Calculated properties

Calculations on the band of the rock of SiH2 bonded to two Ge (one mode per cell) at the reacting site after the step SiH2(g) → SiH2* (at neighbouring atoms of two dimers in one row (bare Ge and bare Ge)) on pristine Si(001)(2×1) (cell area 2.4 nm²) with rev-vdW-DF2 (remark: the product may have lower forms) yield a harmonic frequency of 378 cm^-1.
Calculations on the band of the N-C stretch of CH2 bonded to C and N (mixed with the N-C stretch of CH3 bonded to N; rock of CH3 bonded to C; 2 modes per cell) at the reacting site after the step N-H* + Hf(NEtMe)4 → N-Hf(NEtMe)3* + HNEtMe on β-Si3N4(0001) surface terminated with 6.0 NH2 and 6.0 NH per nm² (cell area 1.5 nm²) with r2SCAN+rVV10 (remark: such values missed their lab check in r2SCAN+rVV10; the product may have lower forms) yield a harmonic band position averaged over modes with intensities as weights of 1155 cm^-1.
With ωB97X-D3(BJ), we obtain for gaseous W(O)H2⁺ (doublet, cation of: dihydridooxotungsten) a harmonic wavenumber of normal mode 1 of 6 in order of increasing frequency of 542 cm^-1, a harmonic wavenumber of normal mode 2 of 6 in order of increasing frequency of 703 cm^-1, a harmonic wavenumber of normal mode 3 of 6 in order of increasing frequency of 710 cm^-1, a harmonic wavenumber of normal mode 4 of 6 in order of increasing frequency of 1184 cm^-1, a harmonic wavenumber of normal mode 5 of 6 in order of increasing frequency of 2140 cm^-1 and a harmonic wavenumber of normal mode 6 of 6 in order of increasing frequency of 2156 cm^-1.
Calculations on the band of the antisymmetric C-H stretch of CH2 bonded to C and N (2 modes per cell) at the reacting site before the step O-H* + O-Hf(NEtMe)3* → (O)2Hf(NEtMe)2* + HNEtMe (earlier: Hf(NEtMe)4 binds at O-H and loses NEtMe as HNEtMe) on amorphous SiO2 surface with 4.1 OH groups per nm² (cell area 1.5 nm²) with r2SCAN+rVV10 (remark: such values missed their lab check in r2SCAN+rVV10; one small patch, and a learned potential made the glass) yield a harmonic band position averaged over modes with intensities as weights of 2965 cm^-1, an anharmonic vibrational frequency in the Morse approximation of 2828 cm^-1 and a harmonic vibrational frequency upon H-to-D isotopic substitution of 2199 cm^-1.
Calculations on the band of the bend of OH bonded to two Hf (the highest in wavenumber of 5 such; one mode per cell) at the reacting site after the step O-H* + HfCl4 → O-HfCl3* + HCl on hydroxylated monoclinic HfO2(001), with 7.6 bridging OH per nm² (1.1 nm² cell) with r2SCAN+rVV10 (remark: such values missed their lab check in r2SCAN+rVV10; the product may have lower forms) yield a harmonic frequency of 1215 cm^-1 and a harmonic vibrational frequency upon H-to-D isotopic substitution of 877 cm^-1.
With rev-vdW-DF2, we obtain for the band of the antisymmetric deformation of CH3 bonded to N (the lower in wavenumber of 2 such; 3 modes per cell) at the reacting site after the step Ge-H* + Hf(NEtMe)4 → Ge-Hf(NEtMe)3* + HNEtMe on Ge(100)-(2×1)-H phase with all dimers doubly occupied as H–Ge–Ge–H (cell area 1.3 nm²) (remark: the product may have lower forms) a harmonic band position averaged over modes with intensities as weights of 1381 cm^-1.
With r2SCAN+rVV10, we obtain for the band of the Ru-O stretch of O bonded to Mo and Ru (the lower in wavenumber of 2 such; one mode per cell) at the reacting site after the step MoO2Cl2 → MoO2Cl* + Cl* on bare Ru(0001) (1.0 nm² cell) (remark: such values missed their lab check in r2SCAN+rVV10; the product may have lower forms) a harmonic frequency of 389 cm^-1.
With DFT (PBEsol), we obtain for the band of the symmetric Si-C stretch of CH3 bonded to Si (one mode per cell) at the reacting site after the step O-H* + SiMe3(NMe2) → O-SiMe3* + HNMe2 on hydroxylated wurtzite ZnO(0001) slab carrying 5.6 bridging OH groups per square nanometer (cell area 1.1 nm²) (remark: such values missed their lab check in r2SCAN+rVV10; the slab has an unscreened polarization field; the product may have lower forms) a harmonic frequency of 593 cm^-1.
Calculations on gaseous CoBr2⁻ (triplet, anion of: cobalt dibromide) with ωB97X-D3(BJ) yield a harmonic wavenumber of normal mode 1 of 4 in order of increasing frequency of 78 cm^-1, a harmonic wavenumber of normal mode 2 of 4 in order of increasing frequency of 79 cm^-1, a harmonic wavenumber of normal mode 3 of 4 in order of increasing frequency of 178 cm^-1 and a harmonic wavenumber of normal mode 4 of 4 in order of increasing frequency of 324 cm^-1.
Calculations on the band of the rock of CH3 bonded to N (mixed with the bend of OH bonded to two Al; the 2nd highest in wavenumber of 3 such; 2 modes per cell) at the reacting site after the step O-H* + SiMe2(NMe2)2 → O-SiMe2(NMe2)* + HNMe2 on hydroxylated α-Al2O3(0001), with 15.3 bridging OH per nm² (1.4 nm² cell) with DFT (PBEsol) (remark: such values missed their lab check in r2SCAN+rVV10; the product may have lower forms) yield a harmonic band position averaged over modes with intensities as weights of 1156 cm^-1.
Calculations on the Ti-H pair (Ti_Si–H_i) in 4H-silicon carbide (P63mc, #186) (4H polytype, charge -1, Cs symmetry, local vibrational mode: the highest of 3, mainly a stretch of Ti-H) with PBEsol at r2SCAN's lattice yield a harmonic vibrational frequency of 1668 cm^-1.
With rev-vdW-DF2, we obtain for the band of the Ge-H stretch of GeH3 bonded to Si (one mode per cell) at the reacting site after the step GeH4(g) → GeH3* + H* (at the two atoms of one dimer (bare Si and bare Si)) on clean Si0.5Ge0.5(001)-2×1 (cell area 2.5 nm²) (remark: the product may have lower forms) a harmonic frequency of 2052 cm^-1.
With PBEsol at r2SCAN's lattice, we obtain for the C interstitial in m-zirconia (charge +2, C1 symmetry, local vibrational mode: the highest of 3) (remark: its lab check passed, but had no case like this) a harmonic vibrational frequency of 1254 cm^-1.
With RPBE at r2SCAN's lattice, we obtain for interstitial O in InGaZnO4 (P2/m) (Ga and Zn ordered in rows, charge 0, C1 but nearly Cs symmetry, local vibrational mode: the only one, mainly a stretch of O-O) (remark: its lab check passed, but had no case like this) a harmonic vibrational frequency of 957 cm^-1.
Calculations on the Be-H pair (Be_Ga–H_i) in wurtzite gallium nitride (charge 0, C3v symmetry, local vibrational mode: the highest of 5, mainly a stretch of N-H) with PBEsol at r2SCAN's lattice yield a harmonic vibrational frequency of 3408 cm^-1.
With rev-vdW-DF2, we obtain for the band of the N-H stretch of weakly hydrogen-bonded NH bonded to three Al (one mode per cell) at the reacting site before the step N-H* + MoO2Cl2 → N-MoO2Cl* + HCl on saturated AlN(10-10) with one Al–NH2 bond per topmost Al and one N–H bond per topmost N (cell area 0.9 nm²) a harmonic frequency of 3173 cm^-1.